DFT results

r2SCAN+rVV10//rev-vdW-DF2 gives SiH2I2(ads) → SiH2I(ads) + I(ads) on Me-amd-precovered (1.9 nm⁻²) Ni/Si-terminated NiSi(111) (1.54 nm² cell, Me-amd: N,N'-dimethylacetamidinate) (remark: the same calculation in rev-vdW-DF2 missed its lab check on clean surfaces' barriers; the saddle has no imaginary mode on a rigid slab; the layer rearranges into a higher form than its reference, and a lower one may exist; the search may have missed a lower arrangement of the layer; the barrier may be too low, as DFT didn't follow the whole path) an apparent activation barrier, referenced to the gas-phase reactant of -0.72 eV. DFT-r2SCAN gives an In atom (bonded to 6 O; 3.75 Å from the defect) at an O vacancy with one H 2.3 Å away (charge -1; as H on metal; the missing O was bonded to 1 In and 2 Zn; the metals nearest to the vacant site are Zn at 1.5 Å, Zn at 1.6 Å, In at 1.8 Å, In at 3.0 Å and In at 3.7 Å) in amorphous In-Zn oxide (In:Zn = 5:1) (remark: such values missed their lab check, which had only other elements; a learned potential made the glass; it may ionize in a larger cell; metals trap two of the electrons, and in HSE06 such forms are almost never as stable as charge +1) a C_Q(¹¹⁵In) of 173 MHz and a η (EFG) of 0.68. LAK on r2SCAN geometries gives an O atom (bonded to 3 Ga at 1.84 to 2.13 Å) in amorphous In-Ga oxide (In:Ga = 2:1) (defect-free, quenched sample 3) (remark: such values missed their lab check; a learned potential made the glass) a C_Q (e²qQ/h) of ¹⁷O of 4.68 MHz. harmonic transition-state theory on optB88-vdW//rev-vdW-DF2 predicts that AlCl3(ads) → AlCl2(ads) + Cl(ads) on Al-terminated Al3Ta(110), CH3O-precovered at 8.6 nm⁻² (1.4 nm² cell) (remark: the same calculation in rev-vdW-DF2 missed its lab check on clean surfaces' barriers; the surface itself rearranges; the layer rearranges into a lower form than its reference; it may split as it lands; the saddle has no imaginary mode on a rigid slab; counts from the reactant's rearranged layer; the top may be too high, as its layer is in a higher form than the reactant's; may be too fast, as any rise to the separated fragments isn't counted) has a log₁₀ of the forward rate constant kf (s⁻¹) at 200 °C of -7.9, a log₁₀ of the forward rate constant kf (s⁻¹) at 300 °C of -4.7 and a log₁₀ of the forward rate constant kf (s⁻¹) at 400 °C of -2.5.